r2SCAN+rVV10 run on hcp In (P63/mmc) finished: density of states within about 0.2 eV of the Fermi level = 0.458 states/eV per atom, mean Fermi velocity = 14.32 10⁵ m/s